Simulation summary

At the r2SCAN level, Hf₂VIn (P4/mmm) (ε_biax = +0.5% in the (001) plane) shows a D(E) averaged from about 0.2 eV below to about 0.2 eV above EF of 0.990 states/eV per atom, an average vF of 2.972 10⁵ m/s, a strain energy Es of 0.420 meV per atom and a mean in-plane stress σ∥ (positive = tensile) of 0.655 GPa.
According to OFR2, WIrNi₄ (F4̄3m) (ε_biax = -0.5% in the (001) plane) has a D(E) averaged from about 0.2 eV below to about 0.2 eV above EF of 1.055 states/eV per atom.
At the LDA level, ScNiBi₂ (P4/nmm) (at 2 GPa) shows a D(E) averaged from about 0.2 eV below to about 0.2 eV above EF of 0.629 states/eV per atom.
According to MGGAC, RhSn₂ (I4/mcm) (ε_biax = -2% in the (110) plane) has a D(E) averaged from about 0.2 eV below to about 0.2 eV above EF of 0.346 states/eV per atom.
According to PBEsol, SrPd₂AsP₃ (Imm2) (ε_biax = +0.8% in the (010) plane) has a D(E) averaged from about 0.2 eV below to about 0.2 eV above EF of 0.217 states/eV per atom, a strain energy Es of 1.440 meV per atom and a mean in-plane stress σ∥ (positive = tensile) of 1.353 GPa.
At the PBEsol+SOC level, Y2RePt3Si4 (P-4m2) shows a D(E) averaged from about 0.2 eV below to about 0.2 eV above EF of 0.382 states/eV per atom.
According to HSE06, Pt₂Al₃ (P3̄m1) (+2.4% axial strain in the [0001] direction) has a D(E) averaged from about 0.2 eV below to about 0.2 eV above EF of 0.147 states/eV per atom, a strain energy Es of 7.170 meV per atom and a longitudinal stress in uniaxial tension (+) or compression (−) of 5.846 GPa.
At the optB86b-vdW level, Lu₂FeGaC (P4/mmm) shows a D(E) averaged from about 0.2 eV below to about 0.2 eV above EF of 0.604 states/eV per atom.
At the AM05 level, CuZn4O5 (Immm) shows a D(E) averaged from about 0.2 eV below to about 0.2 eV above EF of 0.306 states/eV per atom, a spin polarization around the Fermi energy of -38.08 % and a largest on-site spin moment of 0.363 Bohr magnetons.
According to PBEsol, A15 Nb₃Sn (Pm3̄n) (ε_biax = -3% in the (110) plane) (remark: doubtful: the cells may differ in a second way, such as a distortion that only some of them made, so their differences needn't come from the stated change) has a D(E) averaged from about 0.2 eV below to about 0.2 eV above EF of 1.184 states/eV per atom.
According to WC, Ti₂Pd₂Co₂ZnAl (P4̄m2) has a D(E) averaged from about 0.2 eV below to about 0.2 eV above EF of 0.503 states/eV per atom.
According to TPSS, ZrSeTe (C2/m) has a D(E) averaged from about 0.2 eV below to about 0.2 eV above EF of 0.133 states/eV per atom.
According to LDA, Rb₂ScRuO₆ (Fm3̄m) (in the unit cell of K₂ScRuO₆) has a D(E) averaged from about 0.2 eV below to about 0.2 eV above EF of 0.364 states/eV per atom.
According to TPSS, MoPd (Pmma) has a D(E) averaged from about 0.2 eV below to about 0.2 eV above EF of 0.818 states/eV per atom and an average vF of 3.636 10⁵ m/s.
At the HISS level, Sc5RuPd4 (P4/mmm) shows a D(E) averaged from about 0.2 eV below to about 0.2 eV above EF of 0.406 states/eV per atom.
According to r2SCAN, Ag₅Si (Amm2) has a D(E) averaged from about 0.2 eV below to about 0.2 eV above EF of 0.263 states/eV per atom.
At the r2SCAN level, AlRuNi2C (P4/mmm) shows a D(E) averaged from about 0.2 eV below to about 0.2 eV above EF of 0.469 states/eV per atom, a Voigt–Reuss–Hill shear modulus of 101.5 GPa, an E_VRH of 266.4 GPa, an elastic modulus C11 of 377.3 GPa, an elastic modulus C12 of 171.1 GPa and an elastic modulus C13 of 130.6 GPa.
According to r2SCAN, PtCo₄Ni₃ (Pmm2) (ε_biax = +2% in the (010) plane) has a D(E) averaged from about 0.2 eV below to about 0.2 eV above EF of 1.009 states/eV per atom, a spin polarization around the Fermi energy of -72.60 % and a largest on-site spin moment of 1.990 Bohr magnetons.
According to r2SCAN, HfTa4MoSi4 (P4/m) has a D(E) averaged from about 0.2 eV below to about 0.2 eV above EF of 0.553 states/eV per atom.
According to r2SCAN, RhCo₆ (C2/m) has a D(E) averaged from about 0.2 eV below to about 0.2 eV above EF of 0.773 states/eV per atom, a spin polarization around the Fermi energy of -60.70 % and a largest on-site spin moment of 1.947 Bohr magnetons.
At the BEEF-vdW level, Sn₂GePb (I4̄2d) shows a D(E) averaged from about 0.2 eV below to about 0.2 eV above EF of 0.159 states/eV per atom.
At the LDA level, ordered Ba₀.₅Sr₀.₅Zn (R3m) shows a D(E) averaged from about 0.2 eV below to about 0.2 eV above EF of 0.853 states/eV per atom and an average vF of 2.719 10⁵ m/s.
According to HISS, Co₄Pt₅Cu (P4/mmm) (ε_biax = +3% in the (001) plane) has a D(E) averaged from about 0.2 eV below to about 0.2 eV above EF of 0.310 states/eV per atom, a spin polarization around the Fermi energy of -33.46 % and a largest on-site spin moment of 2.474 Bohr magnetons.
According to r2SCAN, ScSn₂N₃ (P3̄m1) has a D(E) averaged from about 0.2 eV below to about 0.2 eV above EF of 0.131 states/eV per atom.